[r2SCAN] BaBePH (P3m1, no. 156): energy of formation = -0.8 eV/atom
[r2SCAN] NaNbO2 (P-6m2): energy of formation = -2.5 eV/atom
[r2SCAN] calcium titanate-type magnesium aluminium oxide: energy of formation = -3.2 eV/atom; vs experiment: MgAl2O4 (spinel, Fd-3m): formation enthalpy -2310.4 kJ/mol (298 K)
[r2SCAN] Ra2LaBiO6 (P4/mnc, no. 128): energy of formation = -2.5 eV/atom
[r2SCAN+U] NaCrO2(SO4) (Ama2): energy of formation = -1.8 eV/atom
[HSE06] CsAuC2 (P42/mmc): energy of formation = 0.2 eV/atom
[r2SCAN+rVV10] ZrIBr (R-3m, no. 166): energy of formation = -1.2 eV/atom
[r2SCAN] jacutingaite (HgPt2Se3): energy of formation = -0.4 eV/atom